Computed values

1. TiCdN2 (R-3m): DFT (PBEsol) lattice constant a 3.100 Å, lattice constant c 16.09 Å, density 7.007 g/cm³, mean distance to the nearest neighbour 2.167 Å, shortest distance from N to its first shell of neighbours 2.087 Å, longest distance from N to its first shell of neighbours 2.087 Å
2. LiBaLuTeO6 (F-43m): DFT (PBE) mean electron effective mass 0.36 m_e